Computed values

We ran HSE06+D3 on Ti3Na2O7 in P21/m, No. 11 (remark: without LO-TO splitting) and found that its top zone-centre optical mode is 958 1/cm.